Calculations on CaC18 (space group P-62m) with r2SCAN+rVV10 yield a R at λ = 450 nm of 14 %, a R at λ = 550 nm of 21 %, a R at λ = 633 nm of 37 % and a R at λ = 650 nm of 38 %.
With r²SCAN, we obtain for CaMnIn₅ (space group #123) a R at λ = 450 nm of 70 %, a R at λ = 550 nm of 71 %, a R at λ = 633 nm of 69 % and a R at λ = 650 nm of 68 %.